Formula; Space group; System; Functional; Result; expt.
Cs4TlBr5; #79; -; DD-r²SCANH+SOC; calculated minimum vertical band gap 6.071 eV; -
ScGe2TaO6; #38; -; LAK; calculated minimum vertical band gap 3.704 eV; -
SnGe3O4; Pm; -; GW (G0W0 from PBEsol); calculated minimum vertical band gap 2.297 eV; -
ZnIn2SnO6; #146; -2.4% strain applied along the [0001] axis; DFT-HSE06; calculated minimum vertical band gap 3.043 eV; -
NaSbSe2; #166; biaxially strained by +1.5% in the (11-20) plane, cell otherwise fixed; GLLB-SC; calculated minimum vertical band gap 1.715 eV; unstrained NaSbSe2 (Fm-3m): band gap 1.3 eV (298 K, approximate)
GeBiTe2Se; #5; biaxially strained by +1% in the (001) plane, cell otherwise fixed; HSE06+D3(BJ); "calculated minimum vertical band gap 0.480 eV; elastic strain energy 1.751 meV/atom; mean in-plane stress (negative in compression) 0.916 GPa"; -
MgSiF6; R-3; -; HSE03; "calculated minimum vertical band gap 9.830 eV; G_VRH 39.52 GPa; Hill-averaged Young's modulus 80.19 GPa; c11 72.95 GPa; c12 -24.07 GPa; c13 18.99 GPa"; -
calcium hexafluoroplumbate(IV) (CaPbF6); #148; -; DFT-HSE06; calculated minimum vertical band gap 4.896 eV; -